Computed values

HSE06 predicts that PRuTi (space group P-62m, #189) (remark: not checked against measurements; the lattice has imaginary phonons at 295 K in one or more functionals) has a combined area of the spin-up and spin-down Fermi surfaces of 15.0 Å⁻², an average Fermi velocity of 3.08 ×10⁵ m/s and an electronic density of states at the Fermi energy, N(EF) of 0.486 states/(eV atom).